Formula	Symmetry	Method	Unsigned quadrupole coupling constant (QCC) of B [MHz]	Highest B NQR frequency [MHz]
Y2Rh2Ir3B4	Fmmm	r2SCAN	0.733	0.417